First-principles data

optB88-vdW//rev-vdW-DF2 predicts that the reaction Cu(dmap)2* → Cu(CH3N(CH3)CH2C(CH3)O)(dmap)* + H* on Al/Cu-terminated θ-CuAl2(101) (dmap: 1-dimethylamino-2-propoxide) (remark: the same calculation in rev-vdW-DF2 missed its lab check; the barrier may be far too high, as the path may not begin at the reactant's lowest pose; it probably has a faster way to split) has an energy of the transition state relative to the gas-phase reactant of -2.80 eV.
r2SCAN + one-dimensional multiphonon theory with HSE06 coupling gives the vacancy–oxygen complex (V_As–O_As) in zinc-blende GaAs (F-43m, cubic) (net spin 0 μB at charge +2 and 1 μB at charge +1, in a metastable form at charge +2) (remark: one charge is never the lowest (negative U); one vibration describes it poorly; such values missed their lab check badly, and real capture can be far faster) a direct multiphonon capture cross-section at 300 K (hole capture at charge +1) of 9e-17 cm².